Calculated properties

monoclinic CuTiTeO6 (No. 15) was studied in r2SCAN+U, where its nearest neighbours (Te–O) equals 1.90 Å, its nearest neighbours (Ti–O) equals 1.90 Å and its nearest neighbours (Cu–O) equals 1.99 Å.